DFT results

At the MACE-MPA-0+D3(BJ) (machine-learned potential) level, a 2D sheet of monoclinic WMoS<sub>2</sub>Se<sub>2</sub> in Pm (1 layer) shows a cleavage energy E<sub>cl</sub> of 0.5 J/m2.
According to PET-MAD-S 1.6+D3(BJ) (machine-learned potential), a 2D sheet of trigonal PtS<sub>2</sub> in P-3m1 (2 layers) has a cleavage energy E<sub>cl</sub> of 0.5 J/m2.
At the PBE+D3(BJ) level, a 2D sheet of hexagonal TiS<sub>2</sub> in P6<sub>3</sub>/mmc (3 layers) shows a cleavage energy E<sub>cl</sub> of 0.5 J/m2.
At the PBE+D3(BJ) level, a 2D sheet of trigonal PtSeTe in P3m1 (1 layer) shows a cleavage energy E<sub>cl</sub> of 0.8 J/m2.
According to DFT-LDA, a 2D sheet of CdI2-type FeI<sub>2</sub> (4 layers) has a cleavage energy E<sub>cl</sub> of 0.2 J/m2.
At the PBE+D3(BJ) level, a sheet of InSbTe3 in R3m (3 layers) shows a cleavage energy E<sub>cl</sub> of 0.5 J/m2.
At the PBE+D3(BJ) level, a sheet of CdCl2 in R-3m (5 layers) shows a cleavage energy E<sub>cl</sub> of 0.2 J/m2.
According to PBE+D3(BJ), a 2D sheet of monoclinic HfSTe in C2/m (1 layer) has a cleavage energy E<sub>cl</sub> of 0.4 J/m2.
According to r²SCAN+rVV10, a 2D sheet of monoclinic Ti<sub>2</sub>Sn<sub>2</sub>MoSe<sub>10</sub> in C2 (2 layers) (remark: doubtful: the cells may differ in a second way, such as a distortion that only some of them made, so their differences needn't come from the stated change) has a cleavage energy E<sub>cl</sub> of 0.3 J/m2.
According to vdW-DF-cx, a 2D sheet of monoclinic NbMoSe<sub>4</sub> in Cm (2 layers) has a cleavage energy E<sub>cl</sub> of 0.5 J/m2.
According to DFT-LDA, a 2D sheet of rhombohedral Hf<sub>2</sub>ZrS<sub>6</sub> in R-3 (2 layers) has a cleavage energy E<sub>cl</sub> of 0.3 J/m2.
According to PET-OMat-S+D3(BJ) (machine-learned potential), a 2D sheet of tetragonal CdTeMoO<sub>6</sub> in P-42<sub>1</sub>m (2 layers) has a cleavage energy E<sub>cl</sub> of 0.5 J/m2.
At the optB88-vdW level, a 2D sheet of orthorhombic WMoSe<sub>4</sub> in Pmma (2 layers) shows a cleavage energy E<sub>cl</sub> of 0.4 J/m2.
According to r²SCAN+D3(BJ)-ATM, a 2D sheet of monoclinic BiSbS<sub>3</sub> in P2<sub>1</sub>/m (3 layers) has a cleavage energy E<sub>cl</sub> of 0.2 J/m2.
At the PBE+D3(BJ) level, a 2D sheet of hexagonal HfSe<sub>2</sub> in P6<sub>3</sub>/mmc (4 layers) shows a cleavage energy E<sub>cl</sub> of 0.4 J/m2.
At the PBE+D3(BJ) level, a 2D sheet of rhombohedral ScSbSeTe<sub>2</sub> in R3m (3 layers) shows a cleavage energy E<sub>cl</sub> of 0.8 J/m2.